DFT results

* Cu2ZnSiSe3S (#8): AMSET without the carriers' screening of phonons (r2SCAN's bands fitted to HSE06's, with spin-orbit coupling) n-type carrier mobility at 900 K computed with AMSET 95 cm² V⁻¹ s⁻¹, maximum n-type power factor at 900 K (AMSET) 8.0 μW/(cm K²), S (AMSET, ne = 10¹⁹ cm⁻³, T = 900 K) -235 μV/K, zT_max (n-type, 900 K, assumed κ_lat) 0.49, electron drift mobility along the second-best axis at T = 900 K from AMSET 97 cm² V⁻¹ s⁻¹, intrinsic electron–polar-phonon scattering rate at 900 K 77.5 per ps
* BiZn2VO6 (#2): AMSET without the carriers' screening of phonons (r2SCAN's bands fitted to HSE06's, with spin-orbit coupling) n-type carrier mobility at 900 K computed with AMSET 0.0 cm² V⁻¹ s⁻¹, maximum n-type power factor at 900 K (AMSET) 1.3 μW/(cm K²), S (AMSET, ne = 10¹⁹ cm⁻³, T = 900 K) -603 μV/K, zT_max (n-type, 900 K, assumed κ_lat) 0.11, electron drift mobility along the second-best axis at T = 900 K from AMSET 0.0 cm² V⁻¹ s⁻¹, intrinsic electron–polar-phonon scattering rate at 900 K 1255.6 per ps
* NaInS2 (R-3m): AMSET without the carriers' screening of phonons (r2SCAN's bands fitted to HSE06's, with spin-orbit coupling) n-type carrier mobility at 900 K computed with AMSET 10 cm² V⁻¹ s⁻¹, maximum n-type power factor at 900 K (AMSET) 10.1 μW/(cm K²), S (AMSET, ne = 10¹⁹ cm⁻³, T = 900 K) -422 μV/K, zT_max (n-type, 900 K, assumed κ_lat) 0.58, electron drift mobility along the second-best axis at T = 900 K from AMSET 11 cm² V⁻¹ s⁻¹, intrinsic electron–polar-phonon scattering rate at 900 K 395.6 per ps
* WTeS (#164): AMSET without the carriers' screening of phonons (r2SCAN's bands fitted to HSE06's, with spin-orbit coupling) n-type carrier mobility at 900 K computed with AMSET 39 cm² V⁻¹ s⁻¹, maximum n-type power factor at 900 K (AMSET) 72.5 μW/(cm K²), S (AMSET, ne = 10¹⁹ cm⁻³, T = 900 K) -442 μV/K, zT_max (n-type, 900 K, assumed κ_lat) 2.68, electron drift mobility along the second-best axis at T = 900 K from AMSET 45 cm² V⁻¹ s⁻¹, intrinsic electron–polar-phonon scattering rate at 900 K 22.7 per ps
* Ag2MgGeS4 (I-4): AMSET without the carriers' screening of phonons (r2SCAN's bands fitted to HSE06's, with spin-orbit coupling) n-type carrier mobility at 900 K computed with AMSET 40 cm² V⁻¹ s⁻¹, maximum n-type power factor at 900 K (AMSET) 4.5 μW/(cm K²), S (AMSET, ne = 10¹⁹ cm⁻³, T = 900 K) -257 μV/K, zT_max (n-type, 900 K, assumed κ_lat) 0.33, electron drift mobility along the second-best axis at T = 900 K from AMSET 38 cm² V⁻¹ s⁻¹, intrinsic electron–polar-phonon scattering rate at 900 K 144.7 per ps
* ordered Mg0.8Zn0.2Se (#4), temperature: 900, bands: hse06, carriers: electrons, doping: 19: AMSET without the carriers' screening of phonons (r2SCAN's bands fitted to HSE06's, with spin-orbit coupling) n-type carrier mobility at 900 K computed with AMSET 40 cm² V⁻¹ s⁻¹, electron drift mobility along the second-best axis at T = 900 K from AMSET 39 cm² V⁻¹ s⁻¹, ratio of POP to total scattering rate for electrons in the pristine crystal at T = 900 K 95 %, intrinsic electron–polar-phonon scattering rate at 900 K 191.2 per ps, μn from AMSET at 900 K and 10¹⁹ electrons/cm³ 34 cm² V⁻¹ s⁻¹, electrical conductivity σ calculated with AMSET for 10¹⁹ cm⁻³ electron doping at 900 K 54 S/cm
* NaPt2Se3 (#186): AMSET without the carriers' screening of phonons (r2SCAN's bands fitted to HSE06's, with spin-orbit coupling) n-type carrier mobility at 900 K computed with AMSET 21 cm² V⁻¹ s⁻¹, maximum n-type power factor at 900 K (AMSET) 33.5 μW/(cm K²), S (AMSET, ne = 10¹⁹ cm⁻³, T = 900 K) -497 μV/K, zT_max (n-type, 900 K, assumed κ_lat) 1.55, electron drift mobility along the second-best axis at T = 900 K from AMSET 29 cm² V⁻¹ s⁻¹, intrinsic electron–polar-phonon scattering rate at 900 K 115.4 per ps
* CaMgS2 (#166): AMSET without the carriers' screening of phonons (r2SCAN's bands fitted to HSE06's, with spin-orbit coupling) n-type carrier mobility at 900 K computed with AMSET 9 cm² V⁻¹ s⁻¹, maximum n-type power factor at 900 K (AMSET) 10.7 μW/(cm K²), S (AMSET, ne = 10¹⁹ cm⁻³, T = 900 K) -437 μV/K, zT_max (n-type, 900 K, assumed κ_lat) 0.59, electron drift mobility along the second-best axis at T = 900 K from AMSET 9 cm² V⁻¹ s⁻¹, intrinsic electron–polar-phonon scattering rate at 900 K 428.6 per ps
* AgScS2 (#160): AMSET without the carriers' screening of phonons (r2SCAN's bands fitted to HSE06's, with spin-orbit coupling) n-type carrier mobility at 900 K computed with AMSET 6 cm² V⁻¹ s⁻¹, maximum n-type power factor at 900 K (AMSET) 17.7 μW/(cm K²), S (AMSET, ne = 10¹⁹ cm⁻³, T = 900 K) -516 μV/K, zT_max (n-type, 900 K, assumed κ_lat) 0.92, electron drift mobility along the second-best axis at T = 900 K from AMSET 8 cm² V⁻¹ s⁻¹, intrinsic electron–polar-phonon scattering rate at 900 K 350.4 per ps
* SnSe5 (#12): AMSET without the carriers' screening of phonons (r2SCAN's bands fitted to HSE06's, with spin-orbit coupling) n-type carrier mobility at 900 K computed with AMSET 16 cm² V⁻¹ s⁻¹, maximum n-type power factor at 900 K (AMSET) 18.7 μW/(cm K²), S (AMSET, ne = 10¹⁹ cm⁻³, T = 900 K) -437 μV/K, zT_max (n-type, 900 K, assumed κ_lat) 0.96, electron drift mobility along the second-best axis at T = 900 K from AMSET 21 cm² V⁻¹ s⁻¹, intrinsic electron–polar-phonon scattering rate at 900 K 269.2 per ps
* Mg2InSbN4 (#31): AMSET without the carriers' screening of phonons (r2SCAN's bands fitted to HSE06's, with spin-orbit coupling) n-type carrier mobility at 900 K computed with AMSET 64 cm² V⁻¹ s⁻¹, maximum n-type power factor at 900 K (AMSET) 4.7 μW/(cm K²), S (AMSET, ne = 10¹⁹ cm⁻³, T = 900 K) -222 μV/K, zT_max (n-type, 900 K, assumed κ_lat) 0.32, electron drift mobility along the second-best axis at T = 900 K from AMSET 63 cm² V⁻¹ s⁻¹, intrinsic electron–polar-phonon scattering rate at 900 K 115.4 per ps
* ordered ZnTe0.5S0.5 (#160): AMSET without the carriers' screening of phonons (r2SCAN's bands fitted to HSE06's, with spin-orbit coupling) n-type carrier mobility at 900 K computed with AMSET 57 cm² V⁻¹ s⁻¹, maximum n-type power factor at 900 K (AMSET) 5.4 μW/(cm K²), S (AMSET, ne = 10¹⁹ cm⁻³, T = 900 K) -238 μV/K, zT_max (n-type, 900 K, assumed κ_lat) 0.37, electron drift mobility along the second-best axis at T = 900 K from AMSET 58 cm² V⁻¹ s⁻¹, intrinsic electron–polar-phonon scattering rate at 900 K 128.8 per ps
* KMgBO3 (#198): AMSET without the carriers' screening of phonons (r2SCAN's bands fitted to HSE06's, with spin-orbit coupling) n-type carrier mobility at 900 K computed with AMSET 4 cm² V⁻¹ s⁻¹, maximum n-type power factor at 900 K (AMSET) 1.8 μW/(cm K²), S (AMSET, ne = 10¹⁹ cm⁻³, T = 900 K) -350 μV/K, zT_max (n-type, 900 K, assumed κ_lat) 0.14, electron drift mobility along the second-best axis at T = 900 K from AMSET 4 cm² V⁻¹ s⁻¹, intrinsic electron–polar-phonon scattering rate at 900 K 770.9 per ps
* Zn2HfO4 (#12): AMSET without the carriers' screening of phonons (r2SCAN's bands fitted to HSE06's, with spin-orbit coupling) n-type carrier mobility at 900 K computed with AMSET 9 cm² V⁻¹ s⁻¹, maximum n-type power factor at 900 K (AMSET) 2.1 μW/(cm K²), S (AMSET, ne = 10¹⁹ cm⁻³, T = 900 K) -296 μV/K, zT_max (n-type, 900 K, assumed κ_lat) 0.16, electron drift mobility along the second-best axis at T = 900 K from AMSET 9 cm² V⁻¹ s⁻¹, intrinsic electron–polar-phonon scattering rate at 900 K 461.8 per ps
* lead metasilicate (#148): AMSET without the carriers' screening of phonons (r2SCAN's bands fitted to HSE06's, with spin-orbit coupling) n-type carrier mobility at 900 K computed with AMSET 3 cm² V⁻¹ s⁻¹, maximum n-type power factor at 900 K (AMSET) 6.6 μW/(cm K²), S (AMSET, ne = 10¹⁹ cm⁻³, T = 900 K) -520 μV/K, zT_max (n-type, 900 K, assumed κ_lat) 0.47, electron drift mobility along the second-best axis at T = 900 K from AMSET 3 cm² V⁻¹ s⁻¹, intrinsic electron–polar-phonon scattering rate at 900 K 520.1 per ps
* CaGa4O7 (#15): AMSET without the carriers' screening of phonons (r2SCAN's bands fitted to HSE06's, with spin-orbit coupling) n-type carrier mobility at 900 K computed with AMSET 7 cm² V⁻¹ s⁻¹, maximum n-type power factor at 900 K (AMSET) 2.0 μW/(cm K²), S (AMSET, ne = 10¹⁹ cm⁻³, T = 900 K) -305 μV/K, zT_max (n-type, 900 K, assumed κ_lat) 0.15, electron drift mobility along the second-best axis at T = 900 K from AMSET 7 cm² V⁻¹ s⁻¹, intrinsic electron–polar-phonon scattering rate at 900 K 588.7 per ps
* 2H-tin(IV) sulfide (#164): AMSET without the carriers' screening of phonons (r2SCAN's bands fitted to HSE06's, with spin-orbit coupling) n-type carrier mobility at 900 K computed with AMSET 13 cm² V⁻¹ s⁻¹, maximum n-type power factor at 900 K (AMSET) 20.4 μW/(cm K²), S (AMSET, ne = 10¹⁹ cm⁻³, T = 900 K) -478 μV/K, zT_max (n-type, 900 K, assumed κ_lat) 1.07, electron drift mobility along the second-best axis at T = 900 K from AMSET 16 cm² V⁻¹ s⁻¹, intrinsic electron–polar-phonon scattering rate at 900 K 249.1 per ps
* ordered Mg0.8Cd0.2Se (#156), temperature: 900, carriers: electrons, doping: 19: AMSET, without screening, in r2SCAN with spin-orbit coupling n-type carrier mobility at 900 K computed with AMSET 21 cm² V⁻¹ s⁻¹, S (AMSET, ne = 10¹⁹ cm⁻³, T = 900 K) -234 μV/K, maximum n-type power factor at 900 K (AMSET) 1.8 μW/(cm K²)
* ordered Mg0.25Zn0.75S (#215): AMSET without the carriers' screening of phonons (r2SCAN's bands fitted to HSE06's, with spin-orbit coupling) n-type carrier mobility at 900 K computed with AMSET 39 cm² V⁻¹ s⁻¹, maximum n-type power factor at 900 K (AMSET) 4.1 μW/(cm K²), S (AMSET, ne = 10¹⁹ cm⁻³, T = 900 K) -247 μV/K, zT_max (n-type, 900 K, assumed κ_lat) 0.29, electron drift mobility along the second-best axis at T = 900 K from AMSET 39 cm² V⁻¹ s⁻¹, intrinsic electron–polar-phonon scattering rate at 900 K 174.7 per ps
* MgCdTe2 (P-4m2): AMSET without the carriers' screening of phonons (r2SCAN's bands fitted to HSE06's, with spin-orbit coupling) n-type carrier mobility at 900 K computed with AMSET 67 cm² V⁻¹ s⁻¹, maximum n-type power factor at 900 K (AMSET) 4.6 μW/(cm K²), S (AMSET, ne = 10¹⁹ cm⁻³, T = 900 K) -215 μV/K, zT_max (n-type, 900 K, assumed κ_lat) 0.33, electron drift mobility along the second-best axis at T = 900 K from AMSET 69 cm² V⁻¹ s⁻¹, intrinsic electron–polar-phonon scattering rate at 900 K 136.3 per ps
* lutetium tellurate (#136): AMSET without the carriers' screening of phonons (r2SCAN's bands fitted to HSE06's, with spin-orbit coupling) n-type carrier mobility at 900 K computed with AMSET 3 cm² V⁻¹ s⁻¹, maximum n-type power factor at 900 K (AMSET) 2.4 μW/(cm K²), S (AMSET, ne = 10¹⁹ cm⁻³, T = 900 K) -397 μV/K, zT_max (n-type, 900 K, assumed κ_lat) 0.17, electron drift mobility along the second-best axis at T = 900 K from AMSET 3 cm² V⁻¹ s⁻¹, intrinsic electron–polar-phonon scattering rate at 900 K 596.9 per ps
* MgCd2Se2S (#36): AMSET without the carriers' screening of phonons (r2SCAN's bands fitted to HSE06's, with spin-orbit coupling) n-type carrier mobility at 900 K computed with AMSET 44 cm² V⁻¹ s⁻¹, maximum n-type power factor at 900 K (AMSET) 4.0 μW/(cm K²), S (AMSET, ne = 10¹⁹ cm⁻³, T = 900 K) -230 μV/K, zT_max (n-type, 900 K, assumed κ_lat) 0.28, electron drift mobility along the second-best axis at T = 900 K from AMSET 44 cm² V⁻¹ s⁻¹, intrinsic electron–polar-phonon scattering rate at 900 K 188.9 per ps
* NaCl-type strontium telluride: AMSET without the carriers' screening of phonons (r2SCAN's bands fitted to HSE06's, with spin-orbit coupling) n-type carrier mobility at 900 K computed with AMSET 12 cm² V⁻¹ s⁻¹, maximum n-type power factor at 900 K (AMSET) 13.3 μW/(cm K²), S (AMSET, ne = 10¹⁹ cm⁻³, T = 900 K) -430 μV/K, zT_max (n-type, 900 K, assumed κ_lat) 0.71, electron drift mobility along the second-best axis at T = 900 K from AMSET 12 cm² V⁻¹ s⁻¹, intrinsic electron–polar-phonon scattering rate at 900 K 374.3 per ps
* Zn5In2Te8 (#119): AMSET without the carriers' screening of phonons (r2SCAN's bands fitted to HSE06's, with spin-orbit coupling) n-type carrier mobility at 900 K computed with AMSET 68 cm² V⁻¹ s⁻¹, maximum n-type power factor at 900 K (AMSET) 11.3 μW/(cm K²), S (AMSET, ne = 10¹⁹ cm⁻³, T = 900 K) -287 μV/K, zT_max (n-type, 900 K, assumed κ_lat) 0.68, electron drift mobility along the second-best axis at T = 900 K from AMSET 68 cm² V⁻¹ s⁻¹, intrinsic electron–polar-phonon scattering rate at 900 K 109.8 per ps